Computed values

When FeV₂S₆ (C2/m) (-1% strain applied along the [010] axis) is calculated with rev-vdW-DF2, the volume is 16.7 Å3/atom.

We ran LDA on CuBS2 (P21) and found that its orientationally averaged effective hole mass (harmonic average) is 1.539 m_e.

We ran r2SCAN on ReSTe (F-43m) and found that its theoretical band gap is 0.25 eV.

When SrTaNO₂ (Ima2) is calculated with r2SCAN, the average electron effective mass is 0.48 m_e.

We ran PBEsol on Fe₂MnPd (Fm-3m) (under 5 GPa) (remark: doubtful) and found that its DOS within ~0.2 eV of EF is 1.536 states/eV per atom and its spin polarization near the Fermi level is -9.00 %.

We ran PBEsol on Ti2TaMn3 (P4/mmm) and found that its enthalpy of formation is -0.30 eV atom⁻¹.

When Au₄Ag₅ (I4/mmm) is calculated with r2SCAN, the DOS within ~0.2 eV of EF is 0.257 states/eV per atom.

We ran PBEsol on Mn3Ir (I4/mmm) (remark: doubtful) and found that its enthalpy of formation is -0.09 eV atom⁻¹.